Calculated properties

HfO2/SiO2 on Si(001), O vacancy (charge +2; 0.5 Å into the amorphous SiO2 from the SiO2/HfO2 interface nearest the channel's upper face; nearest its centre are O at 1.5 Å, Si at 1.9 Å and O at 1.9 Å) in a stack by PBEsol on HSE06 geometries (remark: atoms' shifts narrowly missed their lab check; one small model of the interface; includes a wider rearrangement of the stack; the defect has rebonded away from its first site) → defect-induced initial-state ΔE_B(O 1s) for one atom at a distance of 1.5 Å from the defect center 0.70 eV, defect-induced initial-state ΔE_B(Si 2p) for one atom at a distance of 1.9 Å from the defect center 0.30 eV, defect-induced initial-state ΔE_B(O 1s) for one atom at a distance of 1.9 Å from the defect center 1.21 eV, defect-induced initial-state ΔE_B(O 1s) for one atom at a distance of 2.0 Å from the defect center 0.37 eV, defect-induced initial-state ΔE_B(Hf 4f) for one atom at a distance of 2.2 Å from the defect center 0.56 eV, defect-induced initial-state ΔE_B(O 1s) for one atom at a distance of 2.5 Å from the defect center 0.62 eV
monoclinic HfO2(001) on amorphous SiO2, interstitial H (charge +1; 3.3 Å into the amorphous SiO2 from the interface; nearest its centre are H at 0.0 Å, O at 1.0 Å and O at 2.2 Å) in a stack by PBEsol on HSE06 geometries (remark: atoms' shifts narrowly missed their lab check; one small model of the interface) → defect-induced initial-state ΔE_B(O 1s) for one atom at a distance of 1.0 Å from the defect center 3.53 eV, defect-induced initial-state ΔE_B(O 1s) for one atom at a distance of 2.2 Å from the defect center 1.17 eV, defect-induced initial-state ΔE_B(Si 2p) for one atom at a distance of 2.2 Å from the defect center 1.34 eV, defect-induced initial-state ΔE_B(Si 2p) for one atom at a distance of 2.3 Å from the defect center 1.35 eV, defect-induced initial-state ΔE_B(O 1s) for one atom at a distance of 2.6 Å from the defect center 0.94 eV, defect-induced initial-state ΔE_B(O 1s) for one atom at a distance of 2.9 Å from the defect center 0.93 eV